Simulation summary

orthorhombic SrS2O (space group Aea2, orthorhombic) was studied in SevenNet-0 (machine-learned potential) (remark: doubtful: the cell and its end members may not have kept one structure), where its mixing energy relative to SrS3 and SrO3 in the Aea2 structure equals 78.98 meV atom⁻¹.
orthorhombic SrSO2 (space group Aea2, orthorhombic) was studied in HSE06 (remark: doubtful: it includes the strain energy of another functional's geometry), where its mixing energy relative to SrS3 and SrO3 in the Aea2 structure equals -619.9 meV atom⁻¹.